Calculated properties

Within r2SCAN on HSE06 geometries, the N–Cl complex (N<sub>O</sub>–Cl<sub>O</sub>) in monoclinic zirconium(IV) oxide (charge +1, spin 1/2, on the O site with 3 Zr at a mean 2.09 Å and the O site with 3 Zr at a mean 2.09 Å, about C1 symmetry, nucleus: Cl with 3 Zr at 2.42 to 2.63 Å and 3 O at 2.65 to 2.71 Å, part of the defect, 2.8 Å from the atom with the most spin) (remark: this charge is never the stable one; the isotropic part lacks core polarization; in a test radical the isotropic part was over 25% off the all-electron value) is found to have an isotropic ³⁵Cl hyperfine coupling a of -0.37 MHz and an axial ³⁵Cl hyperfine coupling b (A∥ = a + 2b) of 0.67 MHz.